DFT results

Within r²SCAN+rVV10, TaSi3C4 (P3m1) is found to have a N(E) within ~0.2 eV of EF of 0.278 states/eV per atom.
Within r²SCAN+rVV10, MoReSTe3 (P3m1) is found to have a N(E) within ~0.2 eV of EF of 0.457 states/eV per atom.